Sr2CuO2Br (R-3m) by DD-r2SCANH with spin-orbit coupling → offset of the lowest direct gap above the band gap computed with DD-r²SCANH 0.06 eV
Ta3O7F (Cmmm) by DD-r2SCANH with spin-orbit coupling → offset of the lowest direct gap above the band gap computed with DD-r²SCANH 0.64 eV
Pb3TeO6 (C2/m) by DD-r2SCANH with spin-orbit coupling → offset of the lowest direct gap above the band gap computed with DD-r²SCANH 0.14 eV
LiBr3 (C2/m) by DD-r2SCANH with spin-orbit coupling → offset of the lowest direct gap above the band gap computed with DD-r²SCANH 0.11 eV
RbAuBr2 (I-42m) by DD-r2SCANH with spin-orbit coupling → offset of the lowest direct gap above the band gap computed with DD-r²SCANH 0.75 eV
YPO4·H2O (P32) by DD-r2SCANH with spin-orbit coupling → offset of the lowest direct gap above the band gap computed with DD-r²SCANH 0.01 eV
elpasolite K2LiScF6 by DD-r2SCANH → offset of the lowest direct gap above the band gap computed with DD-r²SCANH 0.00 eV
potassium calcium chloride (Cmcm) by DD-r2SCANH → offset of the lowest direct gap above the band gap computed with DD-r²SCANH 0.00 eV
LiScSe2 (P42/mmc) by DD-r2SCANH with spin-orbit coupling → offset of the lowest direct gap above the band gap computed with DD-r²SCANH 0.00 eV
potassium hexafluorobismuthate (Fm-3m) by DD-r2SCANH with spin-orbit coupling → offset of the lowest direct gap above the band gap computed with DD-r²SCANH 0.13 eV
Bi3SbO7 (P-1) by DD-r2SCANH with spin-orbit coupling → offset of the lowest direct gap above the band gap computed with DD-r²SCANH 0.09 eV
strontium selenite (P21/m) by DD-r2SCANH with spin-orbit coupling → offset of the lowest direct gap above the band gap computed with DD-r²SCANH 0.00 eV
Na2Te (Fm-3m) by DD-r2SCANH with spin-orbit coupling → offset of the lowest direct gap above the band gap computed with DD-r²SCANH 0.00 eV
Si(OH)4 (I41/a) by DD-r2SCANH → offset of the lowest direct gap above the band gap computed with DD-r²SCANH 0.17 eV
CuGaBr4 (P-42c) by DD-r2SCANH with spin-orbit coupling → offset of the lowest direct gap above the band gap computed with DD-r²SCANH 0.00 eV
KAg2PS4 (I-42m) by DD-r2SCANH with spin-orbit coupling → offset of the lowest direct gap above the band gap computed with DD-r²SCANH 0.32 eV
LuCd2NbO6 (R3) by DD-r2SCANH with spin-orbit coupling → offset of the lowest direct gap above the band gap computed with DD-r²SCANH 0.19 eV
zircon thorium germanate by DD-r2SCANH with spin-orbit coupling → offset of the lowest direct gap above the band gap computed with DD-r²SCANH 0.04 eV
LaY4N5 (R-3m) by DD-r2SCANH with spin-orbit coupling → offset of the lowest direct gap above the band gap computed with DD-r²SCANH 0.22 eV
cesium hexafluorobismuthate (R-3) by DD-r2SCANH with spin-orbit coupling → offset of the lowest direct gap above the band gap computed with DD-r²SCANH 0.34 eV
alpha-germanium monosulfide by DD-r2SCANH with spin-orbit coupling → offset of the lowest direct gap above the band gap computed with DD-r²SCANH 0.00 eV
Ca3Mg5Si4O16 (Pm) by DD-r2SCANH → offset of the lowest direct gap above the band gap computed with DD-r²SCANH 0.00 eV
Ba2Cu2ThSe5 (C2/m) by DD-r2SCANH with spin-orbit coupling → offset of the lowest direct gap above the band gap computed with DD-r²SCANH 0.15 eV
Ba2IrH5 (Cc) by DD-r2SCANH with spin-orbit coupling → offset of the lowest direct gap above the band gap computed with DD-r²SCANH 0.05 eV